Calculated properties

| compound | case | functional | remark | Fermi contact term for ³⁵Cl [MHz] | axial part b of the chlorine-35 hyperfine interaction (where A∥ = a + 2b) [MHz] |
|---|---|---|---|---|---|
| 4H-SiC | chlorine on the carbon site neighboring vanadium on the silicon site, 4H polytype, charge 0, spin 1, on the quasi-cubic site of C and the quasi-cubic site of Si, about Cs symmetry, nucleus: Cl with 2 Si at 2.23 to 2.24 Å and 1 V at 2.35 Å, part of the defect, 2.35 Å from the atom with the most spin | HSE06 | the isotropic part lacks core polarization; in a test radical the isotropic part was over 25% off the all-electron value | -2.86 | -0.99 |